SiF2 adsorbed on Mo/Si-terminated tetragonal MoSi2(110) | optB88-vdW//rev-vdW-DF2 (remark: the same calculation in rev-vdW-DF2 missed its lab check on binding energies) | ΔG_ads (harmonic approximation, 200 °C, 10 Pa) -0.84 eV | ΔG_ads (harmonic approximation, 300 °C, 10 Pa) -0.59 eV | ΔG_ads (harmonic approximation, 400 °C, 10 Pa) -0.36 eV
RuF5(ads) on RuAl(110) with Al/Ru termination | optB88-vdW//rev-vdW-DF2 (remark: the same calculation in rev-vdW-DF2 missed its lab check on binding energies) | ΔG_ads (harmonic approximation, 200 °C, 10 Pa) -4.26 eV | ΔG_ads (harmonic approximation, 300 °C, 10 Pa) -3.98 eV | ΔG_ads (harmonic approximation, 400 °C, 10 Pa) -3.70 eV
AlH3 adsorbed on Al-terminated Ni2Al3(10-11) | rev-vdW-DF2 (remark: this method missed its lab check on binding energies) | ΔG_ads (harmonic approximation, 200 °C, 10 Pa) -1.09 eV | ΔG_ads (harmonic approximation, 300 °C, 10 Pa) -0.84 eV | ΔG_ads (harmonic approximation, 400 °C, 10 Pa) -0.58 eV
HCOOH adsorbed on Pt(111) | r2SCAN+rVV10//rev-vdW-DF2 (remark: the same calculation in rev-vdW-DF2 missed its lab check on binding energies) | ΔG_ads (harmonic approximation, 200 °C, 10 Pa) 0.37 eV | ΔG_ads (harmonic approximation, 300 °C, 10 Pa) 0.62 eV | ΔG_ads (harmonic approximation, 400 °C, 10 Pa) 0.86 eV
CH2CO adsorbed on the NiSi (010) facet terminated by nickel and silicon (b axis shortest, c axis longest) | RPBE//rev-vdW-DF2 (remark: the same calculation in rev-vdW-DF2 missed its lab check on binding energies) | ΔG_ads (harmonic approximation, 200 °C, 10 Pa) -0.23 eV | ΔG_ads (harmonic approximation, 300 °C, 10 Pa) 0.06 eV | ΔG_ads (harmonic approximation, 400 °C, 10 Pa) 0.34 eV
SiF4 adsorbed on Si-terminated Mo5Si3(110) | rev-vdW-DF2 (remark: this method missed its lab check on binding energies) | ΔG_ads (harmonic approximation, 200 °C, 10 Pa) 0.85 eV | ΔG_ads (harmonic approximation, 300 °C, 10 Pa) 1.06 eV | ΔG_ads (harmonic approximation, 400 °C, 10 Pa) 1.26 eV
adsorbed CH3CHCH2 on θ-CuAl2(101) with mixed Al/Cu termination | optB88-vdW//rev-vdW-DF2 (remark: the same calculation in rev-vdW-DF2 missed its lab check on binding energies) | ΔG_ads (harmonic approximation, 200 °C, 10 Pa) 0.80 eV | ΔG_ads (harmonic approximation, 300 °C, 10 Pa) 1.06 eV | ΔG_ads (harmonic approximation, 400 °C, 10 Pa) 1.33 eV
Al(CH3CH(CH2)CH3)2Cp adsorbed on Al/Cu-terminated η2-CuAl(001) (axes b < c < a) | rev-vdW-DF2 (remark: this method missed its lab check on binding energies; an adsorbate's ring lies on the surface, and has nearly left its metal) | ΔG_ads (harmonic approximation, 200 °C, 10 Pa) -0.19 eV | ΔG_ads (harmonic approximation, 300 °C, 10 Pa) 0.15 eV | ΔG_ads (harmonic approximation, 400 °C, 10 Pa) 0.49 eV
SiF3N(CH3)2 on the Si-terminated IrSi(011) surface (axes b < a < c) | r2SCAN+rVV10//rev-vdW-DF2 (remark: the same calculation in rev-vdW-DF2 missed its lab check on binding energies) | ΔG_ads (harmonic approximation, 200 °C, 10 Pa) 0.13 eV
CH3F adsorbed on the Rh (100) facet | r2SCAN+rVV10//rev-vdW-DF2 (remark: the same calculation in rev-vdW-DF2 missed its lab check on binding energies) | ΔG_ads (harmonic approximation, 200 °C, 10 Pa) 0.62 eV | ΔG_ads (harmonic approximation, 300 °C, 10 Pa) 0.81 eV | ΔG_ads (harmonic approximation, 400 °C, 10 Pa) 1.00 eV
AlF2(CH3CH(CH2)CH3) adsorbed on Al-terminated D0₂₃-ZrAl3(110) | optB88-vdW//rev-vdW-DF2 (remark: the same calculation in rev-vdW-DF2 missed its lab check on binding energies) | ΔG_ads (harmonic approximation, 200 °C, 10 Pa) -0.82 eV | ΔG_ads (harmonic approximation, 300 °C, 10 Pa) -0.53 eV | ΔG_ads (harmonic approximation, 400 °C, 10 Pa) -0.25 eV
Ni(iPr-amd)2 adsorbed on Al-terminated NiAl(100), iPr-amd: N,N'-diisopropylacetamidinate | r2SCAN+rVV10//rev-vdW-DF2 (remark: the same calculation in rev-vdW-DF2 missed its lab check on binding energies; an adsorbed state has a lower form, perhaps behind a barrier; some starts fell apart, so it may be short-lived) | ΔG_ads (harmonic approximation, 200 °C, 10 Pa) 0.42 eV | ΔG_ads (harmonic approximation, 300 °C, 10 Pa) 0.74 eV | ΔG_ads (harmonic approximation, 400 °C, 10 Pa) 1.05 eV
AlH2(iPr-amd) adsorbed on Co(0001), iPr-amd: N,N'-diisopropylacetamidinate | optB88-vdW//rev-vdW-DF2 (remark: the same calculation in rev-vdW-DF2 missed its lab check on binding energies) | ΔG_ads (harmonic approximation, 300 °C, 10 Pa) -0.32 eV | ΔG_ads (harmonic approximation, 400 °C, 10 Pa) -0.01 eV
H2O(ads) on HfN(100) with Hf/N termination | rev-vdW-DF2 (remark: this method missed its lab check on binding energies) | ΔG_ads (harmonic approximation, 200 °C, 10 Pa) 0.28 eV | ΔG_ads (harmonic approximation, 300 °C, 10 Pa) 0.49 eV | ΔG_ads (harmonic approximation, 400 °C, 10 Pa) 0.70 eV